DFT results

According to DD-r2SCANH with spin-orbit coupling, KNaSn2Cl6 (R3) has a lowest direct band-to-band transition energy minus band gap in DD-r2SCANH of 0.04 eV.

At the DD-r2SCANH level, Be2PN3 (Cmc21) shows a lowest direct band-to-band transition energy minus band gap in DD-r2SCANH of 0.14 eV.

According to DD-r2SCANH with spin-orbit coupling, InAl4N5 (I-4m2) has a lowest direct band-to-band transition energy minus band gap in DD-r2SCANH of 0.00 eV.

According to DD-r2SCANH with spin-orbit coupling, Rb2SnCl2F2 (Pnma) has a lowest direct band-to-band transition energy minus band gap in DD-r2SCANH of 0.14 eV.